DFT results

Within DFT (r2SCAN), the (110) surface of B2 PtAl (Pm-3m) (8.6 Å film) is found to have a work function of 4.8 eV.